Computed values

compound  symmetry  case  theory  electron work function [eV]
B2 HfIr  Pm-3m  (110) surface  GGA-PBEsol  4.06